Simulation summary

The reaction N-[C3H7Cl2Si]* + Hf(NMe2)4 → N-Hf(NMe2)3* + [C3H7Cl2Si]NMe2 (Hf(NMe2)4 = tetrakis(dimethylamido)hafnium) at a full inhibitor layer of trichloro(propyl)silane (bound by Si(nPr)Cl3 + H* → SiC3H7Cl2* + HCl; 2.6 per nm²) on amorphous Si3N4 with 4.3 NH2 and 4.3 NH per nm² (1.16 nm² cell, gas at 10 Pa) was studied in transition-state theory on rev-vdW-DF2//r²SCAN+rVV10 (remark: not checked against measurements; from a constrained structure, not a true saddle; its edge-sharing tetrahedra may be unusually reactive; one patch of a glass that a learned potential made; the final products' energy is unknown; the slab has a lower form; with estimated vibrations), where its log10 of the net rate per site in s⁻¹, ignoring competing reactions (150 °C) equals -66.6, its log10 of the net rate per site in s⁻¹, ignoring competing reactions (250 °C) equals -55.1 and its log10 of the net rate per site in s⁻¹, ignoring competing reactions (350 °C) equals -47.3.
The reaction [C2H2N3]* + Ru(tmm)(CO)3 → [C2H2N3]Ru(tmm)(CO)2* + CO (Ru(tmm)(CO)3 = tricarbonyl(trimethylenemethane)ruthenium) at a full inhibitor layer of 1,2,4-triazole (bound by triazole + OH* → C2H2N3* + H2O; 3.4 per nm²), less one molecule per cell, on amorphous SiO2 with 4.1 OH/nm² (1.45 nm² supercell, gas pressure 10 Pa) was studied in transition-state theory on HSE06-D3(BJ)//r²SCAN+rVV10 (remark: not checked against measurements; from a constrained structure, not a true saddle; one patch of a glass that a learned potential made; the slab has a lower form; with estimated vibrations), where its log10 of the net rate per site in s⁻¹, ignoring competing reactions (150 °C) equals -17.7, its log10 of the net rate per site in s⁻¹, ignoring competing reactions (250 °C) equals -14.5 and its log10 of the net rate per site in s⁻¹, ignoring competing reactions (350 °C) equals -12.3.
The reaction C6H15O3Si* + H2 → Si(nPr)(OMe)3 + H* at a full inhibitor layer of trimethoxy(propyl)silane (bound by Si(nPr)(OMe)3 → SiC6H15O3* + ½ H2; 1.9 per nm²) on bare Ru(0001) (1.57 nm² cell, gas at 10 Pa) was studied in transition-state theory on rev-vdW-DF2//r²SCAN+rVV10 (remark: r2SCAN+rVV10 missed its lab check on layers' densities and losses; a barrierless path may exist; a higher saddle may lie on the way; the adsorbed molecule has a nearly broken bond; the loss may only thin the layer; the reference surface relaxed to a lower form), where its log10 of the net rate per site in s⁻¹, ignoring competing reactions (150 °C) equals 4.9, its log10 of the net rate per site in s⁻¹, ignoring competing reactions (250 °C) equals 4.8, its log10 of the net rate per site in s⁻¹, ignoring competing reactions (350 °C) equals 4.5 and its log10 of the net rate per site in s⁻¹, ignoring competing reactions (450 °C) equals 4.3.
The reaction C4H9S* → C4H8 + S* + H* at a full inhibitor layer of butanethiol (bound by BuSH + OH* → C4H9S* + H2O; 3.3 per nm²) on amorphous HfO2 with 6.7 OH per nm² (1.19 nm² cell) was studied in transition-state theory on ωB97M-V//r²SCAN+rVV10 (remark: r2SCAN+rVV10 missed its lab check on layers' densities and losses; one patch of a glass that a learned potential made; with estimated vibrations), where its log10 of the net rate per site in s⁻¹, ignoring competing reactions (150 °C) equals -15.0, its log10 of the net rate per site in s⁻¹, ignoring competing reactions (250 °C) equals -9.7, its log10 of the net rate per site in s⁻¹, ignoring competing reactions (350 °C) equals -6.1 and its log10 of the net rate per site in s⁻¹, ignoring competing reactions (450 °C) equals -3.5.